Simulation summary

With LDA, we obtain for Cs2MoO2S2(001) (C2/c) (film thickness 8.7 Å) an ionization energy of 5.51 eV. With MACE-MPA-0 (machine-learned potential), we obtain for a neutral sulfur vacancy defect (next to 1 Ti and 2 Zr) in a sheet of ordered Zr0.75Ti0.25S2 (36-atom simulation cell, with respect to the elemental phases) a formation energy of 1.59 eV. With AM05, we obtain for LaZnSi(110) (I4_1md) (film thickness 4.5 Å) a density of states within about 0.2 eV of the Fermi level of 0.649 states/eV per atom. With WC, we obtain for Na10CuAgAs4 (P2/m) (remark: doubtful: it includes the strain energy of another functional's geometry) a formation energy of -0.36 eV/atom.